DFT results

r²SCAN predicts that ZrO2, tetragonal, S.G. P42/nmc, cation sites 6.25% Gd and 6.25% Ta (unstressed, disorder represented by a single Zr28Gd2Ta2O64 quasirandom cell) (remark: not checked against measurements) has a ⟨ε∞⟩ of 5.04.
ωB97M-V//ωB97X-D3(BJ) predicts that the gas-phase electron-impact dissociative ionization FeCl(CO)3 + e⁻ → CO⁺ + FeCl(CO)2 + 2e⁻ (remark: not checked against measurements; a ground state's spin is unsure) has a thermochemical threshold at 0 K of 14.72 eV.
r2SCAN+rVV10 gives the reaction O-H* + RuCp2 → O-Ru(C5H5)* + CpH (first ligand exchange) on hydroxylated monoclinic HfO2(-111) with 2.3 terminal and 2.3 bridging OH/nm² (in-plane supercell area 1.31 nm²) (remark: the reference surface relaxed to a lower form) a Bader atomic charge Q(O) of the reacting atom in the transition-state structure of -1.28 e, a Bader atomic charge Q(H) of the reacting atom in the transition-state structure of 0.17 e and a Bader atomic charge Q(Ru) of the reacting atom in the transition-state structure of 0.79 e.
transition-state theory on rev-vdW-DF2//r2SCAN+rVV10 gives bis(diethylamino)silane adsorbed on a full inhibitor layer of (dimethylamino)trimethylsilane (bound by SiMe3(NMe2) + H* → SiC3H9* + C2H7N; 2.8 per nm²), less one molecule per cell, on amorphous SiO2 with 4.1 OH per nm² (1.45 nm² cell, gas at 10 Pa) (remark: not checked against measurements; one patch of a glass that a learned potential made; the slab has a lower form; with estimated vibrations) a log10(θ) at adsorption-desorption equilibrium for the intact molecule, 250 °C, reactions ignored of -9.6.
rev-vdW-DF2//r2SCAN+rVV10 gives the etch reaction HfF4(s) + 3 HI(g) → HfFI3(g) + 3 HF(g) of periodic bulk crystal of HfF4 (C2/c) (remark: only r2SCAN+rVV10 has a lab check's verdict) an overall reaction energy per removed atom of 3.06 eV.
PBEsol predicts that the band of the rock of CH3 bonded to O (2 modes per cell) at the reacting site after the step O-H* + Hf(MeCp)2Me(OMe) → O-Hf(MeCp)2(OMe)* + CH4 on hydroxylated α-Al2O3(0001), with 15.3 bridging OH per nm² (1.4 nm² cell) (remark: not checked against measurements; the product may have lower forms; rough, from few k-points) has an absolute IR intensity A per cell (E ∥ surface, both directions summed) of 460 km/mol.
transition-state theory on rev-vdW-DF2//r2SCAN+rVV10 gives methoxo(methyl)bis(methylcyclopentadienyl)hafnium adsorbed on a full inhibitor layer of ethanol (bound by EtOH → C2H5O* + ½ H2; 5.7 per nm²) on clean Ru(0001) surface (in-plane cell area 1.57 nm², pressure of the gas 10 Pa) (remark: not checked against measurements; with estimated vibrations) a log10(θ) at adsorption-desorption equilibrium for the intact molecule, 250 °C, reactions ignored of -10.7.
r²SCAN gives substitutional cadmium in tungsten (Im-3m) a relaxation volume in a 216-site supercell of 2.7 Å^3, a d_min(defect–W) of 2.81 Å and a net atomic charge of the Cd defect atom from Bader analysis of -0.11 e.
r²SCAN gives N at the (210)[001] Σ5 STGB of bcc Mo (interstitial site, solute coverage 1.13 atoms/nm²) a closest N-Mo approach of 2.10 Å, a N solute Bader net charge of -1.55 e and a dilation normal to the GB plane relative to the clean GB of 0.03 Å.
DD-RSH-CAM gives zinc-site titanium in sphalerite zinc selenide a nearest-neighbour Ti–Se distance, charge state +2 of 2.39 Å, an off-center distance of the Ti dopant, charge state +2 of 0.05 Å, a nearest-neighbour Ti–Se distance, charge state +1 of 2.48 Å, an off-center distance of the Ti dopant, charge state +1 of 0.07 Å, a nearest-neighbour Ti–Se distance, charge state 0 of 2.54 Å and an off-center distance of the Ti dopant, charge state 0 of 0.04 Å.
ωB97M-V//r2SCAN+rVV10 predicts that the reaction NH2(g) + H* → NH3(g) (abstraction by a radical) at a surface Si atom at a step's edge on H-covered 4H-SiC(000-1) with bilayer steps (2.62 nm² cell) (remark: not checked against measurements) has a binding energy before reaction (negative if bound) of -0.19 eV, an E(separated products) − E(separated reactants) of -0.82 eV, an energy of the adsorbed products relative to the separated reactants, before desorption of -1.05 eV and an energy needed to release the adsorbed product into the gas phase of 0.24 eV.
transition-state theory with Eckart tunneling on ωB97M-V//ωB97X-D3(BJ) gives the reaction of SiH2I2 with CH3OH to form SiHI2OCH3 and H2 in the gas phase (remark: this method missed its lab check on rates) a common logarithm of the limiting high-pressure reaction probability per collision at 100 °C of -20.5, a common logarithm of the limiting high-pressure reaction probability per collision at 200 °C of -17.4, a common logarithm of the limiting high-pressure reaction probability per collision at 300 °C of -15.3 and a common logarithm of the limiting high-pressure reaction probability per collision at 400 °C of -13.8.
r²SCAN predicts that the recoil ejection of Br from the surface of Si(111), with one H on each top Si atom, then modified (H replaced by Br: 7.8 per nm²) (kick along the outward normal to the Br atom, which has 1 Br-Si bond to the surface and is outermost, 1.15 nm² cell at 0 K) (remark: on a coarse k-mesh that may miss the band edges) has a computed pre-kick E_gap of the slab of 1.32 eV.
B2GP-PLYP-D3(BJ)//ωB97X-D3(BJ) predicts that the gas-phase ion-pair formation e⁻ + AlMe2(CH2SiMe3) → AlMe(CH2SiMe3)⁺ (rearranged) + CH3⁻ + e⁻ (remark: not checked against measurements) has a thermochemical threshold at 0 K of 9.18 eV.
r2SCAN+rVV10 predicts that perovskite CaTiO3 with 2 Y substituting for Ca and 1 Ca vacancy per 8 formula units (cell relaxed to zero stress, most favorable configuration found, in space group Pm) (remark: not checked against measurements) has a maximum O displacement from the ideal position of 0.54 Å.
LDA gives monoclinic (P21/c) Hf0.5Zr0.5O2 with Al on 12.5% of the cation sites and compensating vacancies on 3.12% of the O sites (stress-free, one quasi-random Hf14Zr14Al4O62 cell) (remark: not checked against measurements) a computed bandgap energy (counting any defect levels) of 3.7 eV.
LAK predicts that LaPd2Ge2 (I4/mmm) (r2SCAN structure) has a ballistic conductance per unit area across the (001) plane of 0.735 ×10¹⁵ S/m², a ballistic conductance per unit area across the (100) plane of 0.515 ×10¹⁵ S/m², a ballistic conductance per unit area across the (110) plane of 0.512 ×10¹⁵ S/m², a ballistic conductance per unit area across the (101) plane of 0.576 ×10¹⁵ S/m² and a ballistic conductance per unit area across the (111) plane of 0.542 ×10¹⁵ S/m².
r²SCAN gives an H atom (neighbours Zn at 2.21 Å (which has 4 O); nearest O at 2.52 and 2.57 Å; H at 0.767 Å) at an O vacancy holding two H (charge +1; as H2; the missing O was bonded to 1 In, 1 Ga and 1 Zn; nearest metals In at 2.1 Å, Zn at 2.4 Å, Zn at 2.9 Å, Ga at 3.0 Å and Ga at 3.2 Å) in InGaZnO4 quenched into the amorphous state at 3 K ps⁻¹ (remark: a learned potential made the glass; it may ionize in a larger cell; this form is never the stable one in HSE06) a s-channel spin population in the atom's projector augmented-wave sphere of 0.029 electrons.
PBEsol gives a single Mo adatom on a WSe2 monolayer (unreacted on the surface) (remark: the same calculation in r2SCAN+rVV10 missed its lab check) an Eb = E_slab + E_atom − E_slab+atom of 0.96 eV.
r2SCAN+rVV10 predicts that a rutile (110) TiO2/SnO2 SL (1/1 cation-layer stacking, stress-free) (remark: not checked against measurements) has a formation energy ΔEf with respect to 0.5 TiO2 + 0.5 SnO2, both in the rutile structure of 88.0 meV per formula unit.
r2SCAN+rVV10//rev-vdW-DF2 predicts that the reaction SiH2* → SiH* + H* on Si-terminated NbSi2(10-12) (remark: not checked against measurements) has a surface reaction energy ΔE, each adsorbate in its own cell of -0.47 eV.
r²SCAN gives 1L-NbOCl2 in the NbOI2-type phase (at +2% strain along the halogen-bridged axis with the other axis held, relaxed from a polar start) (remark: not checked against measurements) a 2D stress along the metal-oxygen chain axis (positive if tensile) of 0.12 N/m and a 2D stress along the halogen-bridged axis (positive if tensile) of 1.42 N/m.
CCSD(T)//ωB97X-D3(BJ) predicts that gas-phase FeCl(CO)2 fragmentation yielding FeCl(CO) and CO (remark: not checked against measurements; a ground state's spin is unsure) has a dissociation energy at 0 K of 0.72 eV.
rev-vdW-DF2 gives CpAl(CH3CH(CH2)CH3)2 on Al/Ir-terminated IrAl(110) a shortest Al-Ir distance (adsorbate Al, surface Ir) of 2.47 Å, a shortest adsorbate-surface Al-Al bond length of 2.60 Å, a shortest C-Ir distance (adsorbate C, surface Ir) of 2.21 Å, a shortest C-Al distance (adsorbate C, surface Al) of 2.32 Å, a longest Al-C bond length in the adsorbate of 2.51 Å and a largest C-C bond length inside the adsorbate of 1.54 Å.
PBE0-D3(BJ)//ωB97X-D3(BJ) gives the gas-phase dissociative ionization e⁻ + AlH3(py) → AlH2(py)⁺ + H + 2 e⁻ (py: pyridine) (remark: not checked against measurements) a thermochemical threshold at 0 K of 8.52 eV.
PBEsol gives the Σ59 [11-2](7-13) STGB in FCC Al (remark: the same calculation in r2SCAN missed its lab check) a grain boundary energy of 0.556 J/m^2.
r2SCAN+rVV10 predicts that 2,4-dimethyl-1,3-pentadiene adsorbed on bare Cu(111) (non-dissociative adsorption, θ = 1.14 nm⁻²) has a sum of the net atomic Bader charges over the adsorbate of -0.03 e and a work function change upon adsorption of -1.38 eV.
HISS gives N on O's site in amorphous In-Ga-Zn oxide (In:Ga:Zn = 10:1:1) (at an O site originally bonded to Ga at 1.84 Å, Ga at 1.86 Å, Zn at 1.94 Å) (remark: a learned potential made the glass; not checked against measurements, and a related check on crystals missed; one site in one model; includes a lasting rearrangement of the glass) a (+1/-1) level's depth below the conduction band minimum of 0.40 eV and a (+1/-1) level relative to the valence band maximum of 2.60 eV.
ωB97M-V//r2SCAN+rVV10 gives HBr adsorbed on a bare InP(110) slab (non-dissociative adsorption, θ = 0.68 nm⁻²) (remark: the same calculation in r2SCAN+rVV10 missed its lab check; at best metastable, as a reacted form is lower in r2SCAN+rVV10) an adsorption energy, negative when adsorption is favourable of -0.44 eV.
HSE06 gives Sm-substituted polar orthorhombic ZrO2 with Sm on 6.25% of cation sites and 1.56% of the O sites vacant to compensate it (fully relaxed, one Zr30Sm2O63 special quasirandom structure (SQS), single-domain, x_1 along the long axis and x_3 along P, with P referenced to fluorite) (remark: not checked against measurements) a piezo coefficient d33 of -1.7 pm/V, a piezo coefficient d31 of -3.8 pm/V, a piezo coefficient d32 of -2.7 pm/V, a piezo coefficient d15 of -4.4 pm/V, a piezo coefficient d24 of 7.4 pm/V and a piezoelectric strain coefficient d33,f of a laterally clamped film, along c of -3.62 pm/V.
HSE06 + Boltzmann transport with a constant relaxation time predicts that CaSb2 (P21/m) (r2SCAN structure, axes b < a < c) (remark: the same calculation in r2SCAN missed its lab check on Hall coefficients for a constant mean free path; without dispersion, so weakly bound layers or chains may lie too far apart; a component's sign depends on the scattering that is assumed; so anisotropic that a polycrystal's value can lie far from the mean) has a direction-averaged ordinary low-field Hall coefficient RH at 295 K (negative for electrons) of 34.2 ×10⁻¹⁰ m³/C.
r²SCAN gives an O atom (bonded to 2 In and 1 Zn at 1.98 to 2.16 Å) in a-InZnO (In:Zn = 1:1) (defect-free quenched configuration #2) (remark: such values missed their lab check; a learned potential made the glass) a NQCC C_Q for ¹⁷O of 3.82 MHz and an electric-field-gradient (EFG) asymmetry η of 0.62.